ordered Cd0.8Hg0.2Te [I-4m2, tetragonal], neutral Hg antisite on the Cd site (Hg(Cd)) (site 1 of 2), 30-atom cell, chemical potentials of the pure elements by optB88-vdW (remark: doubtful: it includes the strain energy of another functional's geometry) => formation energy 0.76 eV
C6 Mo1 Si2 Ta3 [P3m1, trigonal], neutral Si antisite on the Mo site (Si(Mo)), 48-atom cell, chemical potentials of the pure elements by HSE06 (remark: doubtful: it includes the strain energy of another functional's geometry) => formation energy -0.54 eV
Hf3PtS8, neutral Hf vacancy (site 1 of 2) in a sheet, 36-atom cell, from the pure elements by r2SCAN => formation energy 8.05 eV
Al1 Fe1 Ir1 Nb1 [F-43m, cubic], neutral missing Nb atom (v(Nb)), 32-atom cell, chemical potentials of the pure elements by r2SCAN (remark: doubtful) => formation energy 1.94 eV